Within r²SCAN, Pr2Ni2Sn (001) (space group Immm) (terminated by Pr over Ni2Sn) is found to have a mean in-plane tensile surface stress of 2.2 N/m.
Within r2SCAN+U, the (10-11) surface of Cr2O3 (space group R-3c) (ending in O over Cr, O and Cr) is found to have an out-of-plane displacement of outer oxygen atoms (positive away from the slab centre) of -0.02 Å.
Within r2SCAN with HSE06 band edges, interstitial O in AgIn(SO4)2 (space group C2/m) (remark: further charges may be stable) is found to have a zero-phonon line (ZPL) for electron capture at q = 0 of 2.67 eV, a d_FC (electron capture, initial charge state 0) of 1.07 eV, an average vibrational quantum for electron capture by a centre of charge 0 of 69 meV, a classical barrier for electron capture by multiphonon emission at a center of charge 0 of 0.61 eV, a PL peak position for radiative electron capture by the 0 charge state of 1.61 eV and an emission bandwidth at 300 K for electron capture by a center of charge 0 of 0.69 eV.
Na on the Pd site in Na2PdP2O7 (space group C2/c) was studied in r2SCAN with HSE06 band edges (remark: further charges may be stable), where its (−/0) thermodynamic transition level above the valence band edge equals 1.49 eV and its (−/0) thermodynamic transition level below the conduction band edge equals 2.21 eV.